Computed values

Calculations on a (010)-oriented LiLu2CuSe4 surface [P2_1/c] with r2SCAN meta-GGA (remark: perhaps lowered by a distortion) yield a surface energy of 0.43 J m-2. Calculations on the (010) surface of Mg(BF4)F [C2/c] with r2SCAN+rVV10 yield a surface energy of 0.49 J m-2. Calculations on a (100)-oriented Cu2GeTe2S surface [Imm2] with r2SCAN meta-GGA yield a workfunction of 5.22 eV. With HSE06 hybrid DFT, we obtain for Ag15Ge2P15N32 [I-4] a theoretical E_g of 3.03 eV. With r2SCAN meta-GGA, we obtain for Ba31O30(OH)Cl [I4mm] a total magnetic moment per atom of 0.00 Bohr magnetons per atom. With r2SCAN meta-GGA, we obtain for Re3Al2Si4 [Fmmm] a shear modulus G of 141 GPa and a Young's modulus (Y) of 352 GPa. Calculations on ZrO2 [Pnma] with r2SCAN meta-GGA yield a total magnetic moment per atom of 0.00 Bohr magnetons per atom. Calculations on Be8Se9 [C2/c] with r2SCAN+rVV10 yield a density ρ of 4.31 g/cc, a signed distance to the hull of all other phases (positive above) of 49 meV atom⁻¹ and a cohesive energy of 4.09 eV atom⁻¹.